DFT results

Formula; Functional; Valence band step from GaSb to WSe2 [eV]; Conduction band step from GaSb to WSe2 [eV]
P63/mmc WSe2(0001)/F-43m GaSb(111)A heterostructure; r2SCAN+rVV10 with HSE06 band edges; -1.01; -0.21